{"compound": "Mg3Al2P4", "space_group": "C2/c", "method": "PBEsol+D3(BJ)", "remark": "doubtful: it includes the strain energy of another functional's geometry", "formation energy [eV per atom]": -0.55}
{"compound": "La8As2Te4SeS", "space_group": "C2/m", "method": "DFT-HSE06", "formation energy [eV per atom]": -1.98}
{"compound": "CCl3F3Si", "space_group": "C2/m", "method": "DFT (LDA)", "remark": "doubtful: it includes the strain energy of another functional's geometry", "formation energy [eV per atom]": -1.57}
{"compound": "Bi2SSeTe", "space_group": "Pm", "method": "DFT (LDA)", "remark": "doubtful: it includes the strain energy of another functional's geometry", "formation energy [eV per atom]": -0.37}
{"compound": "NaHf2N3", "space_group": "P-3m1", "method": "PET-OMAD-S+D3(BJ) (machine-learned potential)", "formation energy [eV per atom]": -1.67}
{"compound": "YTiNbIr2", "space_group": "I-4m2", "method": "RPA@r²SCAN", "formation energy [eV per atom]": -0.68}
{"compound": "Fe7Co", "space_group": "R-3m", "method": "DFT-PBEsol", "formation energy [eV per atom]": 0.00}
{"compound": "MgGeAl2In2S8", "space_group": "Cm", "method": "MS-B86bl", "remark": "doubtful: it includes the strain energy of another functional's geometry", "formation energy [eV per atom]": -0.71}